PBEsol run on C15 NaAu2, V_{Au}^{0}, 24-atom simulation cell, Na-rich chemical potentials (remark: doubtful: it includes the strain energy of another functional's geometry) finished: E_form = 0.91 eV
vdW-DF run on SnSi5C6 (space group P3m1), V_{C}^{0} (site 2 of 6), 48-atom cell, chemical potentials of the pure elements (remark: doubtful: it includes the strain energy of another functional's geometry) finished: E_form = 4.05 eV
MACE-MPA-0 (machine-learned potential) run on HfNb3N4 (space group P-6m2), neutral O interstitial, 32-atom cell, from the pure elements finished: E_form = 0.37 eV
PBEsol run on HfZr3O8 (space group Pmm2), Li_{i}^{0}, 24-atom cell, chemical potentials of the pure elements finished: E_form = 1.70 eV
PET-OMat-S (machine-learned potential) run on Al4P3As (space group P-4m2), V_{P}^{0} (site 2 of 2), biaxially strained by +1.5% in the (001) plane, supercell of 32 atoms, pure-element chemical potentials finished: E_form = 3.88 eV
SevenNet-0 (machine-learned potential) run on fcc Ir (space group Fm-3m), O_{i}^{0}, 27-atom cell, chemical potentials of the pure elements finished: E_form = 1.45 eV
r2SCAN run on BaAl4 (space group I4/mmm), V_{Ba}^{0}, 45-atom simulation cell, Al-rich chemical potentials (remark: doubtful) finished: E_form = 1.81 eV
LDA run on Cd3ZnS3Se (space group Ima2), V_{S}^{0} (site 2 of 2), 32-atom cell, chemical potentials of the pure elements (remark: doubtful: it includes the strain energy of another functional's geometry) finished: E_form = 2.99 eV